Calculated properties

an O vacancy with 2 N in place of 2 O beside it near the interface of amorphous Al2O3 on bixbyite In2O3(001), 0.0 Å into the bixbyite In2O3 from interface 1; TASK (remark: one site in one model; a metastable level in HSE06; involves a charge at which two N have bonded as N2 or its anion; the defect moves or rebonds away from this site; includes a wider rearrangement of the stack; the same calculation in HSE06 missed its lab check); transition level above valence band of bixbyite In2O3 (+2/+1): 2.25 eV